Relaxed structures from a DFT study of Pd on Ga's site in Ga3AlP4 (P-43m)

They can include metastable forms and reference structures, such as a clean host or a free molecule. Learned potentials proposed many of the starting structures, and made any amorphous part.

A periodic cell (Al6Ga17P24Pd, charge -1), relaxed in r2SCAN:
48
Lattice="-5.4595 -5.4595 5.4595 -5.4595 5.4595 5.4595 -5.4595 0 -10.9189" pbc="T T T"
P -6.804 -1.305 -9.53
Ga -8.169 0.097 -8.159
P -9.497 -1.353 -6.824
P -6.885 1.512 -6.764
Ga -8.088 -2.755 -5.533
Al -5.477 0.088 -5.486
Al -10.897 -5.369 -5.434
Al -10.942 -0.092 -5.427
Ga -8.285 2.709 -5.387
P -9.49 -3.949 -4.152
P -6.788 -1.356 -4.128
P -9.603 1.301 -4.047
Ga -13.618 -0.102 -2.756
Ga -5.503 2.73 -2.756
Pd -10.917 -2.769 -2.728
Ga -8.219 -0.102 -2.706
Ga -2.729 -0.007 -2.729
Ga -10.916 2.734 -2.729
P -4.083 -1.37 -1.351
P -12.23 1.3 -1.416
P -6.851 1.345 -1.384
P -9.566 4.156 -1.389
P -6.799 -4.076 -1.347
P -9.505 -1.516 -1.308
Al -10.892 -0.089 -0.031
Al -5.466 0.007 0.002
Ga -8.209 2.748 -0.037
Ga -8.117 -2.723 0.076
P -9.553 1.353 1.332
P -4.114 1.382 1.349
P -9.542 -4.087 1.38
P -12.334 -1.354 1.367
P -6.773 -1.353 1.413
P -6.834 4.09 1.354
Ga -8.187 0.015 2.729
Ga -13.66 0.099 2.7
Ga -10.901 2.731 2.717
Ga -5.475 2.729 2.741
Ga -5.408 -2.728 2.755
P -9.601 -1.352 4.048
P -6.831 -4.085 4.077
P -6.821 1.351 4.129
P -4.131 4.101 4.127
Ga -8.257 -2.725 5.382
Al -10.909 0.006 5.461
Ga -8.164 2.75 5.496
P -6.873 -1.518 6.771
P -9.521 1.346 6.841

A periodic cell (Al6Ga17P24Pd, charge -1, atomic moments summing to 1.3 μB), relaxed in r2SCAN:
48
Lattice="-5.4595 -5.4595 5.4595 -5.4595 5.4595 5.4595 -5.4595 0 -10.9189" pbc="T T T"
P -6.814 -1.327 -9.54
Ga -8.19 0.031 -8.153
P -6.9 1.408 -6.761
Ga -8.139 -2.742 -5.503
Al -5.487 0.04 -5.472
Al -10.887 -5.42 -5.446
Al -10.921 -0.031 -5.426
Ga -8.234 2.718 -5.418
P -9.469 -4.056 -4.159
P -12.251 -1.407 -4.053
P -6.813 -1.363 -4.102
P -9.577 1.359 -4.065
Pd -10.914 -2.879 -2.732
Ga -13.627 -0.03 -2.739
Ga -8.208 -0.031 -2.721
Ga -2.728 0.003 -2.73
Ga -10.917 2.739 -2.73
P -6.817 -4.091 -1.363
P -9.585 -1.407 -1.403
P -4.091 -1.365 -1.361
P -12.255 1.358 -1.395
P -6.832 1.366 -1.372
P -9.56 4.132 -1.378
Ga -8.201 -2.715 -0.021
Al -10.912 -0.03 -0.031
Al -5.461 0.01 -0.001
Ga -8.202 2.746 -0.018
P -9.546 -4.092 1.361
P -12.277 -1.373 1.365
P -6.824 -1.36 1.361
P -9.554 1.359 1.35
P -4.098 1.368 1.363
P -6.824 4.093 1.363
Ga -10.914 -2.733 2.725
Ga -5.461 -2.733 2.735
Ga -13.64 0.028 2.694
Ga -8.187 0.007 2.731
Ga -10.918 2.728 2.723
Ga -5.457 2.727 2.736
P -6.828 -4.092 4.099
P -9.553 -1.359 4.1
P -4.096 -1.371 4.096
P -6.819 1.358 4.111
P -4.104 4.096 4.102
Ga -8.172 -2.713 5.48
Al -10.915 0.011 5.463
Ga -8.173 2.746 5.477
P -9.542 1.367 6.832

A periodic cell (Al6Ga17P24Pd, charge +1), relaxed in r2SCAN:
48
Lattice="-5.4595 -5.4595 5.4595 -5.4595 5.4595 5.4595 -5.4595 0 -10.9189" pbc="T T T"
P -6.944 1.479 -6.733
Ga -8.102 -2.71 -5.576
Al -5.47 0.054 -5.467
Al -10.894 -0.046 -5.446
Ga -8.293 2.751 -5.363
P -9.448 -3.988 -4.206
P -6.822 -1.364 -4.133
P -9.61 1.351 -4.06
P -4.103 1.366 -4.082
P -12.225 -1.467 -4.039
Ga -8.227 -0.052 -2.771
Pd -10.924 -2.971 -2.742
Ga -13.635 -0.053 -2.712
Ga -2.738 -0.021 -2.74
Ga -5.483 2.715 -2.721
Ga -10.932 2.758 -2.739
P -9.638 -1.462 -1.433
P -4.101 -1.38 -1.372
P -12.251 1.348 -1.419
P -6.878 1.334 -1.385
P -9.58 4.139 -1.382
Ga -8.203 -2.773 -0.007
Al -10.965 -0.044 -0.028
Al -5.482 -0.01 -0.024
Ga -8.217 2.732 -0.027
P -6.846 -1.37 1.34
P -9.564 1.33 1.326
P -4.127 1.366 1.343
P -12.316 -1.361 1.382
P -1.365 -1.321 1.362
P -6.836 4.074 1.356
Ga -5.455 -2.742 2.705
Ga -13.655 0.046 2.732
Ga -8.197 -0.009 2.723
Ga -2.74 0.05 2.713
Ga -10.919 2.72 2.702
Ga -5.475 2.719 2.738
P -6.836 -4.091 4.066
P -9.557 -1.368 4.099
P -4.082 -1.361 4.065
P -6.83 1.331 4.119
P -12.272 1.369 4.095
P -4.12 4.098 4.117
Al -5.472 -5.407 5.45
Ga -8.196 -2.77 5.447
Al -10.921 -0.01 5.465
Ga -8.187 2.73 5.466
P -9.528 1.336 6.826

A periodic cell (Al6Ga17P24Pd, charge +1, atomic moments summing to 1.3 μB), relaxed in r2SCAN:
48
Lattice="-5.4595 -5.4595 5.4595 -5.4595 5.4595 5.4595 -5.4595 0 -10.9189" pbc="T T T"
P -6.82 -1.346 -9.544
P -9.529 -1.354 -6.832
P -6.859 1.439 -6.801
P -9.576 4.107 -6.798
Ga -8.134 -2.704 -5.506
Al -10.904 -0.028 -5.456
Al -5.426 0.042 -5.472
Ga -8.239 2.756 -5.413
P -9.519 -4.021 -4.113
P -6.8 -1.351 -4.121
P -9.572 1.341 -4.076
Ga -8.181 -0.026 -2.751
Pd -10.92 -2.727 -2.728
Ga -13.655 -0.024 -2.71
Ga -2.727 -0.015 -2.73
Ga -10.917 2.739 -2.729
Ga -5.474 2.722 -2.731
P -4.084 -1.372 -1.36
P -12.263 1.343 -1.382
P -6.839 1.349 -1.369
P -9.553 4.114 -1.375
P -9.525 -1.434 -1.339
Ga -8.138 -2.763 0.043
Al -10.93 -0.025 -0.001
Al -5.462 -0.009 -0.006
Ga -8.192 2.729 -0.011
P -9.542 1.348 1.349
P -9.543 -4.087 1.38
P -12.303 -1.355 1.376
P -6.806 -1.363 1.377
P -4.117 1.373 1.357
P -6.829 4.084 1.363
Ga -5.438 -2.735 2.729
Ga -8.187 -0.011 2.73
Ga -2.727 0.04 2.706
Ga -10.897 2.73 2.717
Ga -5.474 2.728 2.742
Ga -13.643 0.04 2.752
P -6.828 -4.086 4.078
P -9.571 -1.362 4.083
P -6.829 1.346 4.112
P -12.254 1.374 4.101
Ga -8.233 -2.761 5.412
Al -5.487 -5.417 5.471
Al -10.915 -0.009 5.468
Ga -8.182 2.729 5.469
P -6.858 -1.433 6.805
P -9.536 1.351 6.827

A periodic cell (Al6Ga17P24Pd, charge +3), relaxed in r2SCAN:
48
Lattice="-5.4595 -5.4595 5.4595 -5.4595 5.4595 5.4595 -5.4595 0 -10.9189" pbc="T T T"
P -6.855 1.388 -6.845
Ga -8.174 -2.67 -5.488
Al -10.891 0.012 -5.479
Al -5.406 0.013 -5.464
Ga -8.224 2.783 -5.432
P -9.568 -4.051 -4.062
P -12.297 -1.397 -4.071
P -6.82 -1.352 -4.113
P -9.566 1.362 -4.098
Ga -8.158 0.029 -2.789
Pd -10.939 -2.719 -2.718
Ga -13.692 0.027 -2.677
Ga -2.737 -0.02 -2.733
Ga -10.927 2.741 -2.729
Ga -5.465 2.719 -2.717
P -9.561 -1.396 -1.392
P -4.095 -1.372 -1.369
P -12.297 1.371 -1.361
P -6.841 1.354 -1.362
P -9.559 4.087 -1.363
Ga -8.161 -2.792 0.022
Al -10.97 0.013 0.012
Al -5.47 -0.018 -0.015
Al -0.078 0.013 0.003
Ga -8.19 2.715 0.002
P -9.558 -4.086 1.378
P -12.296 -1.357 1.378
P -6.839 -1.362 1.351
P -9.541 1.342 1.353
P -4.134 1.371 1.369
P -6.839 4.084 1.365
Ga -5.471 -2.745 2.708
Ga -8.194 -0.02 2.727
Ga -2.757 -0.013 2.665
Ga -10.904 2.724 2.713
Ga -5.491 2.731 2.743
Ga -13.647 -0.005 2.791
P -6.841 -4.084 4.08
P -9.56 -1.359 4.097
P -4.111 -1.365 4.084
P -6.847 1.346 4.102
P -12.263 1.369 4.088
P -4.118 4.111 4.117
Ga -8.238 -2.787 5.43
Ga -8.205 2.716 5.448
Al -10.928 -0.02 5.471
P -9.555 1.354 6.813
P -6.84 4.083 6.825

A periodic cell (Al6Ga17P24Pd, charge -3), relaxed in r2SCAN:
48
Lattice="-5.4595 -5.4595 5.4595 -5.4595 5.4595 5.4595 -5.4595 0 -10.9189" pbc="T T T"
Ga -8.159 -0.007 -8.117
P -6.791 1.36 -6.851
P -9.556 -1.398 -6.8
P -9.528 4.071 -6.845
Al -5.513 0 -5.486
Ga -8.155 2.638 -5.504
Ga -8.2 -2.818 -5.433
P -9.562 -4.098 -4.088
P -12.255 -1.389 -4.091
P -6.828 -1.389 -4.09
P -9.554 1.343 -4.09
P -12.267 4.098 -4.096
Pd -10.909 -2.749 -2.742
Ga -5.473 -2.735 -2.726
Ga -8.215 -0.044 -2.685
Ga -2.723 0.006 -2.736
Ga -10.908 2.702 -2.737
P -9.565 -1.392 -1.385
P -4.093 -1.363 -1.363
P -12.261 1.344 -1.387
P -6.793 1.377 -1.38
P -9.547 4.1 -1.379
Ga -8.209 -2.675 -0.037
Al -16.303 0 0.01
Al -10.868 -0.037 -0.045
Al -5.446 0.018 0.011
Ga -8.186 2.731 -0.024
P -9.541 -4.108 1.34
P -12.262 -1.399 1.324
P -6.812 4.098 1.348
P -6.804 -1.362 1.379
P -9.556 1.378 1.363
P -4.061 1.355 1.363
Ga -13.655 -0.002 2.64
Ga -10.899 -2.725 2.694
Ga -8.178 0.023 2.721
Ga -5.428 2.731 2.708
Ga -5.457 -2.731 2.75
P -6.817 -4.11 4.104
P -9.551 -1.357 4.069
P -12.296 1.355 4.085
P -6.8 1.381 4.079
Al -10.914 0.015 5.436
Ga -8.148 -2.676 5.481
Al -5.49 -0.037 5.488
Ga -8.17 2.735 5.464
P -9.563 1.378 6.819
Ga -8.144 -0.039 8.128

A periodic cell (Al6Ga17P24Pd, charge -2, atomic moments summing to 0.6 μB), relaxed in r2SCAN:
48
Lattice="-5.4595 -5.4595 5.4595 -5.4595 5.4595 5.4595 -5.4595 0 -10.9189" pbc="T T T"
P -6.803 -1.328 -9.533
Ga -8.163 0.052 -8.133
P -9.522 -1.367 -6.804
P -6.839 1.435 -6.797
P -9.555 4.095 -6.81
Ga -8.144 -2.78 -5.473
Al -5.49 0.053 -5.475
Al -10.872 -5.409 -5.437
Al -10.942 -0.059 -5.419
Ga -8.218 2.679 -5.437
P -9.525 -4.027 -4.119
P -6.808 -1.362 -4.1
P -9.575 1.329 -4.059
Ga -13.61 -0.058 -2.766
Pd -10.907 -2.739 -2.724
Ga -5.458 -2.724 -2.728
Ga -8.21 -0.058 -2.683
Ga -2.725 0.003 -2.726
Ga -10.911 2.721 -2.725
P -6.82 -4.082 -1.354
P -4.088 -1.362 -1.35
P -12.244 1.33 -1.39
P -6.821 1.373 -1.366
P -9.559 4.134 -1.378
P -9.519 -1.434 -1.325
Ga -8.153 -2.688 0.035
Al -10.876 -0.053 -0.026
Al -5.452 0.019 0.015
Ga -8.197 2.754 -0.019
P -9.535 -4.087 1.369
P -12.296 -1.37 1.353
P -6.78 -1.347 1.412
P -9.551 1.376 1.358
P -4.086 1.378 1.364
P -6.816 4.102 1.361
Ga -10.932 -2.723 2.706
Ga -8.181 0.028 2.735
Ga -13.659 0.052 2.678
Ga -5.447 2.736 2.737
Ga -5.426 -2.724 2.764
P -6.824 -4.09 4.095
P -9.578 -1.349 4.063
P -6.806 1.371 4.114
Ga -8.205 -2.693 5.433
Al -10.91 0.02 5.454
Ga -8.162 2.751 5.486
P -6.84 -1.444 6.802
P -9.539 1.371 6.834

A periodic cell (Al6Ga17P24Pd, atomic moments summing to 0.6 μB), relaxed in r2SCAN:
48
Lattice="-5.4595 -5.4595 5.4595 -5.4595 5.4595 5.4595 -5.4595 0 -10.9189" pbc="T T T"
P -6.807 -1.303 -9.537
Ga -8.189 0.073 -8.179
P -9.527 -1.351 -6.837
P -9.578 4.107 -6.795
P -6.93 1.485 -6.729
Ga -8.087 -2.714 -5.559
Al -10.91 -5.383 -5.453
Al -5.465 0.077 -5.467
Al -10.915 -0.058 -5.425
Ga -8.288 2.747 -5.362
P -9.44 -3.981 -4.191
P -12.261 -1.483 -4.068
P -6.8 -1.352 -4.125
P -9.599 1.337 -4.047
Pd -10.914 -2.947 -2.731
Ga -13.62 -0.062 -2.728
Ga -8.215 -0.064 -2.734
Ga -2.727 -0.007 -2.73
Ga -5.479 2.726 -2.726
Ga -10.918 2.757 -2.73
P -9.577 -1.481 -1.386
P -4.084 -1.37 -1.358
P -12.235 1.337 -1.413
P -6.858 1.347 -1.376
P -9.567 4.156 -1.382
Ga -8.167 -2.744 0.019
Al -10.919 -0.057 -0.03
Al -5.469 0.002 -0.009
Ga -8.208 2.749 -0.026
P -9.55 1.345 1.334
P -9.544 -4.081 1.383
P -12.306 -1.353 1.381
P -6.813 -1.361 1.369
P -4.12 1.377 1.354
P -6.83 4.087 1.361
Ga -5.433 -2.73 2.725
Ga -8.188 0.001 2.731
Ga -13.64 0.071 2.721
Ga -10.901 2.732 2.711
Ga -5.471 2.729 2.748
P -6.829 -4.079 4.076
P -9.563 -1.361 4.093
P -6.822 1.343 4.128
P -12.254 1.38 4.105
Ga -8.207 -2.744 5.44
Al -10.908 0.002 5.469
Ga -8.165 2.748 5.485
P -9.517 1.349 6.834

A periodic cell (Al6Ga17P24Pd, atomic moments summing to 1.9 μB), relaxed in r2SCAN:
48
Lattice="-5.4595 -5.4595 5.4595 -5.4595 5.4595 5.4595 -5.4595 0 -10.9189" pbc="T T T"
P -9.556 -1.367 -6.819
P -6.835 1.358 -6.818
Ga -8.185 -2.73 -5.46
Al -10.91 0.003 -5.455
Al -5.447 0.006 -5.463
Ga -8.19 2.728 -5.459
P -9.545 -4.096 -4.095
P -6.821 -1.362 -4.1
P -9.551 1.363 -4.089
Pd -10.92 -2.73 -2.726
Ga -13.65 -0.001 -2.726
Ga -8.182 -0.001 -2.735
Ga -2.728 -0.004 -2.731
Ga -10.917 2.729 -2.729
P -15.014 -1.361 -1.358
P -9.545 -1.361 -1.359
P -4.095 -1.364 -1.364
P -12.283 1.365 -1.368
P -6.82 1.367 -1.365
P -9.549 4.093 -1.363
Ga -8.183 -2.733 -0.001
Al -10.923 0.003 -0.004
Al -5.457 0.003 0.001
Al -0.009 0.007 0.005
Ga -8.184 2.728 0
P -9.547 -4.092 1.367
P -12.279 -1.366 1.36
P -6.82 -1.362 1.366
P -9.548 1.364 1.365
P -4.095 1.365 1.367
P -6.819 4.094 1.365
Ga -10.915 -2.73 2.727
Ga -5.458 -2.732 2.732
Ga -13.646 -0.002 2.731
Ga -8.187 -0.002 2.729
Ga -2.727 -0.004 2.728
Ga -10.917 2.729 2.728
Ga -5.457 2.729 2.732
P -6.827 -4.092 4.092
P -9.554 -1.361 4.093
P -12.277 1.365 4.094
P -6.824 1.363 4.094
Ga -8.189 -2.732 5.459
Al -10.917 0.002 5.46
Ga -8.189 2.728 5.457
P -6.829 -1.361 6.819
P -9.553 1.368 6.823
P -6.825 4.092 6.824

A periodic cell (Al6Ga17P24Pd, charge +2, atomic moments summing to 0.6 μB), relaxed in r2SCAN:
48
Lattice="-5.4595 -5.4595 5.4595 -5.4595 5.4595 5.4595 -5.4595 0 -10.9189" pbc="T T T"
P -6.907 1.422 -6.797
Ga -8.139 -2.691 -5.53
Al -10.893 -0.02 -5.465
Al -5.433 0.027 -5.475
Ga -8.256 2.772 -5.408
P -9.498 -4.038 -4.135
P -12.276 -1.424 -4.057
P -6.82 -1.357 -4.127
P -9.583 1.357 -4.089
P -4.099 1.363 -4.089
Ga -8.191 -0.009 -2.785
Pd -10.93 -2.821 -2.736
Ga -13.672 -0.008 -2.699
Ga -2.738 -0.023 -2.739
Ga -10.929 2.741 -2.737
Ga -5.467 2.712 -2.724
P -9.591 -1.422 -1.412
P -4.099 -1.381 -1.376
P -6.856 1.342 -1.382
P -12.278 1.357 -1.391
P -9.566 4.102 -1.375
Ga -8.18 -2.79 0.002
Al -10.966 -0.016 -0.01
Al -5.478 -0.02 -0.026
Al -0.049 0.025 -0.004
Ga -8.198 2.717 -0.014
P -6.844 -1.37 1.342
P -9.553 1.335 1.338
P -12.3 -1.366 1.375
P -1.373 -1.359 1.361
P -4.134 1.358 1.351
P -6.837 4.075 1.36
Ga -5.468 -2.747 2.704
Ga -8.196 -0.019 2.72
Ga -2.751 0.009 2.679
Ga -10.913 2.719 2.705
Ga -5.483 2.719 2.736
Ga -13.645 0.006 2.762
P -6.838 -4.092 4.072
P -9.556 -1.367 4.096
P -4.098 -1.368 4.072
P -6.84 1.334 4.106
P -12.266 1.361 4.088
P -4.123 4.104 4.11
Ga -8.22 -2.787 5.437
Al -10.925 -0.02 5.466
Ga -8.197 2.718 5.452
P -9.546 1.345 6.817

A periodic cell (Al6Ga17P24Pd, charge +1), relaxed in r2SCAN:
48
Lattice="-5.4595 -5.4595 5.4595 -5.4595 5.4595 5.4595 -5.4595 0 -10.9189" pbc="T T T"
P -7.009 1.462 -6.791
Ga -8.129 -2.711 -5.513
Al -5.474 0.076 -5.505
Al -10.984 -5.383 -5.379
Al -10.957 -0.069 -5.375
Ga -8.324 2.753 -5.379
P -9.436 -4.009 -4.094
P -6.816 -1.338 -4.137
P -4.112 1.372 -4.091
P -12.355 -1.457 -3.959
P -9.629 1.347 -4.048
Ga -8.199 -0.018 -2.768
Pd -10.961 -2.907 -2.73
Ga -2.767 -0.011 -2.714
Ga -10.957 2.746 -2.713
Ga -5.483 2.708 -2.717
P -9.578 -1.467 -1.468
P -4.13 -1.378 -1.357
P -12.29 1.346 -1.385
P -6.879 1.351 -1.369
P -9.583 4.13 -1.378
Al -10.964 -0.072 -0.056
Ga -8.191 -2.779 -0.014
Al -5.515 -0.013 -0.001
Ga -8.235 2.733 -0.005
P -9.58 1.313 1.325
P -12.309 -1.389 1.365
P -6.875 -1.373 1.363
P -1.413 -1.332 1.412
P -4.193 1.356 1.394
P -6.869 4.078 1.389
Ga -5.513 -2.742 2.748
Ga -13.616 0.001 2.748
Ga -8.23 -0.016 2.745
Ga -2.828 0.009 2.745
Ga -10.923 2.722 2.695
Ga -5.535 2.72 2.793
P -6.882 -4.083 4.124
P -9.587 -1.374 4.125
P -4.145 -1.383 4.129
P -12.26 1.357 4.098
P -6.88 1.316 4.167
P -4.19 4.121 4.17
Ga -8.266 -2.775 5.501
Al -10.943 -0.014 5.496
Ga -8.226 2.739 5.496
P -9.582 1.358 6.861
Ga -8.269 -0.015 8.257

A periodic cell (Al12Ga35P48Pd, charge -1, atomic moments summing to 1.3 μB), relaxed in r2SCAN:
96
Lattice="5.4595 10.9189 5.4595 5.4595 5.4595 -10.9189 -5.4595 10.9189 -5.4595" pbc="T T T"
Ga 2.729 10.925 -13.638
Ga 0.001 13.667 -13.648
P 4.093 12.27 -12.254
P 1.36 15.045 -12.296
P 4.09 23.202 -12.286
Ga 2.759 8.207 -10.887
Al 0.008 10.92 -10.922
Al 5.455 10.877 -10.886
Ga 2.718 13.656 -10.931
Al -0.036 16.408 -10.939
Al 5.45 16.382 -10.923
Ga 2.703 19.128 -10.947
Al 5.455 21.841 -10.917
P 1.378 12.28 -9.567
P -1.363 15.013 -9.553
P 4.089 15.015 -9.559
P 1.356 17.748 -9.566
P 6.817 17.743 -9.557
P 4.089 20.475 -9.559
P 6.82 23.206 -9.553
P 4.143 9.509 -9.494
Pd 5.47 8.034 -8.188
Ga 0.005 8.19 -8.186
Ga -2.72 10.92 -8.19
Ga 2.752 10.891 -8.205
Ga 8.164 10.887 -8.176
Ga 0.02 13.64 -8.217
Ga 5.457 13.643 -8.191
Ga 2.725 16.387 -8.198
Ga 8.193 16.386 -8.184
Ga 5.46 19.114 -8.188
Ga 2.728 21.845 -8.195
Ga 2.74 5.495 -8.149
P 6.775 9.52 -6.869
P -1.315 12.274 -6.861
P 4.023 6.873 -6.753
P 1.366 9.556 -6.82
P 4.093 12.28 -6.825
P 1.366 15.014 -6.838
P 6.824 15.016 -6.826
P 4.098 17.742 -6.826
P 9.56 17.744 -6.815
P 1.364 20.476 -6.829
P 6.829 20.47 -6.82
P 4.1 23.205 -6.826
Ga 2.731 2.731 -5.458
Ga -2.727 8.191 -5.457
Al 0.004 10.908 -5.464
Al 5.46 10.886 -5.484
Ga -2.677 13.627 -5.507
Ga 2.728 13.646 -5.467
Al 0.002 16.37 -5.464
Al 5.465 16.381 -5.456
Ga 2.734 19.109 -5.463
Ga 2.678 8.172 -5.412
Al -5.421 10.944 -5.448
Ga 8.2 13.661 -5.449
P -4.02 12.317 -4.176
P 1.322 6.813 -4.054
P -1.354 9.544 -4.091
P 4.08 9.556 -4.091
P 1.362 12.284 -4.098
P 6.814 12.281 -4.109
P -1.362 15.017 -4.104
P 4.094 15.012 -4.098
P 9.559 15.046 -4.086
P 1.364 17.742 -4.107
P 6.825 17.746 -4.095
P 4.098 20.474 -4.101
Ga -2.738 10.95 -2.773
Ga 0.003 2.729 -2.722
Ga 2.724 5.455 -2.729
Ga -0.022 8.174 -2.704
Ga 5.453 8.189 -2.735
Ga 2.724 10.916 -2.726
Ga 5.459 13.643 -2.728
Ga -0.004 13.65 -2.733
Ga 2.73 16.38 -2.733
Ga 0.004 19.102 -2.73
P 1.375 4.09 -1.363
P 4.096 6.822 -1.363
P 1.354 9.553 -1.362
P -1.369 12.288 -1.369
P 4.09 12.281 -1.361
P 1.363 15.019 -1.366
P 6.815 15.011 -1.363
P 4.096 17.74 -1.363
P 1.368 20.47 -1.374
Ga 2.724 8.185 0.001
Al 5.459 10.915 0.001
Ga 2.726 13.649 0.003
Al 5.453 16.371 0.01
P 1.363 6.82 1.363
P 4.093 9.553 1.366
P 6.822 12.282 1.361
P 4.086 15.012 1.371

A periodic cell (Al12Ga35P48Pd, charge +1), relaxed in r2SCAN with forces of up to 0.16 eV/Å left:
96
Lattice="5.4595 10.9189 5.4595 5.4595 5.4595 -10.9189 -5.4595 10.9189 -5.4595" pbc="T T T"
P 1.3 17.845 -14.947
Ga -0.002 13.67 -13.65
Ga 2.7 16.444 -13.625
Ga 2.718 21.793 -13.634
P 1.364 15.032 -12.283
P 4.085 23.191 -12.274
Al 5.42 5.529 -10.903
Al 5.432 10.898 -10.925
Ga 2.726 13.658 -10.921
Al 0.032 16.438 -10.932
Ga 2.828 19.081 -10.814
P 3.992 9.468 -9.654
P 1.356 12.287 -9.556
P -1.366 15.06 -9.575
P 6.806 12.239 -9.541
P 4.096 15.002 -9.543
P 1.392 17.737 -9.513
P 4.135 20.493 -9.51
Ga 2.764 5.536 -8.223
Pd 5.455 8.413 -8.193
Ga 2.724 10.908 -8.201
Ga 5.461 13.631 -8.187
Ga -0.01 13.684 -8.192
Ga 2.744 16.36 -8.158
Ga 0.013 19.098 -8.165
Ga 5.46 19.102 -8.187
Ga 2.734 21.847 -8.18
P 4.172 6.926 -6.878
P 6.779 20.507 -6.874
P 1.348 9.571 -6.829
P 4.115 12.242 -6.829
P -1.394 12.304 -6.821
P 1.376 14.997 -6.803
P 6.821 15.008 -6.83
P 4.1 17.743 -6.812
P 1.37 20.481 -6.818
P 4.09 23.229 -6.823
P 6.922 9.418 -6.718
Ga 8.097 19.119 -5.556
Ga 2.732 2.762 -5.469
Al 0 5.483 -5.48
Ga -2.746 8.222 -5.465
Ga 2.745 8.25 -5.468
Al -0.015 10.947 -5.457
Al 5.475 10.871 -5.459
Ga 2.747 13.618 -5.455
Ga -2.755 13.708 -5.46
Ga 8.19 13.653 -5.461
Al 5.457 16.367 -5.46
Ga 2.73 19.112 -5.455
Al 5.444 21.852 -5.466
Al 0.011 16.379 -5.447
P 1.373 6.846 -4.12
P -1.394 9.597 -4.098
P 4.107 9.554 -4.065
P 1.368 12.279 -4.088
P 6.831 12.276 -4.108
P -1.356 15.009 -4.087
P 4.094 15.011 -4.095
P 9.552 15.036 -4.1
P 1.363 17.756 -4.083
P 6.805 17.764 -4.116
P 4.087 20.489 -4.093
Ga -2.735 5.483 -2.744
Ga 2.73 5.486 -2.737
Ga -0.007 8.228 -2.743
Ga 2.736 10.929 -2.713
Ga 0.007 13.643 -2.718
Ga 5.474 13.661 -2.738
Ga 2.728 16.382 -2.728
Ga -0.015 19.119 -2.721
Ga 5.449 19.118 -2.735
Ga 2.714 21.857 -2.738
P 1.345 4.112 -1.391
P -1.36 6.834 -1.373
P 4.098 6.815 -1.35
P 1.375 9.544 -1.357
P 4.108 12.299 -1.36
P 1.365 15.02 -1.364
P 6.85 15.061 -1.388
P 4.082 17.767 -1.367
P -1.338 12.276 -1.342
P 1.34 20.523 -1.35
Ga 2.721 8.161 0.015
Al 0.014 10.898 0.014
Al 5.459 10.921 0
Ga 2.731 13.656 -0.001
Al 0.009 16.382 0.007
P 6.821 12.306 1.348
P 4.086 9.549 1.359
P 1.364 12.287 1.359
P 4.092 15.04 1.35
P 1.361 17.773 1.355
Ga 2.719 10.909 2.715
Ga 5.445 13.658 2.706
P 4.066 12.301 4.064

A periodic cell (Al12Ga35P48Pd, charge -3), relaxed in r2SCAN:
96
Lattice="5.4595 10.9189 5.4595 5.4595 5.4595 -10.9189 -5.4595 10.9189 -5.4595" pbc="T T T"
P 1.349 17.752 -15.005
Ga 2.726 10.911 -13.632
Ga 0.002 13.663 -13.648
Ga 2.703 21.798 -13.587
P 1.362 15.034 -12.294
P 4.071 17.733 -12.289
Al -0.062 16.394 -10.954
Ga 2.69 19.163 -10.965
Ga 2.77 8.239 -10.873
Al 5.404 10.864 -10.885
Ga 2.71 13.645 -10.941
Al 5.438 16.372 -10.938
Al 5.453 21.833 -10.915
P 1.352 12.29 -9.566
P 6.817 12.252 -9.555
P 4.088 15.003 -9.559
P 1.354 17.739 -9.588
P 6.807 17.723 -9.554
P 4.098 20.465 -9.551
P 6.823 23.194 -9.553
P 4.121 9.521 -9.525
P -1.37 14.998 -9.539
Ga 2.757 10.873 -8.259
Ga 0.029 8.168 -8.19
Pd 5.46 8.169 -8.189
Ga -2.709 10.91 -8.184
Ga -0.004 13.628 -8.207
Ga 5.456 13.62 -8.192
Ga 2.713 16.384 -8.21
Ga 8.201 16.382 -8.172
Ga 5.458 19.121 -8.19
Ga 2.729 21.836 -8.199
Ga 2.757 5.474 -8.113
P 6.801 9.526 -6.856
P 4.11 6.829 -6.838
P 1.393 9.533 -6.83
P 4.096 12.249 -6.832
P -1.325 12.263 -6.836
P 1.365 15 -6.837
P 6.823 15.002 -6.826
P 4.105 17.724 -6.832
P 9.559 17.73 -6.794
P 1.36 20.459 -6.83
P 6.816 20.457 -6.828
P 4.098 23.194 -6.825
Ga 2.752 8.098 -5.488
Ga -2.724 8.183 -5.46
Al 0.018 10.879 -5.482
Al 5.511 10.866 -5.498
Ga 2.739 13.621 -5.478
Al -0.013 16.341 -5.458
Ga 2.736 19.091 -5.468
Al 5.468 21.827 -5.464
Ga 2.727 24.561 -5.454
Al -0.004 5.442 -5.437
Al -5.397 10.935 -5.425
Ga -2.75 13.56 -5.435
Ga 8.208 13.653 -5.44
Al 5.478 16.373 -5.444
P 1.345 6.803 -4.066
P -1.341 9.533 -4.105
P 4.092 9.535 -4.119
P 1.363 12.267 -4.103
P 6.811 12.285 -4.096
P -1.385 15 -4.097
P 4.095 14.996 -4.097
P 9.557 15.033 -4.086
P 1.357 17.726 -4.113
P 6.848 17.725 -4.094
P 4.101 20.453 -4.1
Ga 5.452 8.17 -2.752
Ga -2.758 10.939 -2.805
Ga -0.002 2.711 -2.702
Ga 2.709 5.429 -2.717
Ga -0.016 8.163 -2.733
Ga 2.732 10.884 -2.746
Ga -0.024 13.628 -2.737
Ga 5.461 13.63 -2.715
Ga 2.729 16.367 -2.735
Ga 0.015 19.098 -2.725
P -1.362 6.822 -1.361
P 4.095 6.807 -1.362
P 1.355 9.537 -1.368
P 4.082 12.261 -1.367
P 1.357 15.002 -1.371
P 4.098 17.726 -1.365
P -1.348 17.754 -1.364
P 1.375 20.46 -1.385
P 1.365 4.072 -1.34
P 6.793 14.992 -1.349
Ga 2.715 8.162 0.009
Al 5.458 10.903 0.001
Ga 2.718 13.63 0.003
P 4.092 9.541 1.365
P 6.82 12.268 1.366
P 4.083 14.992 1.372
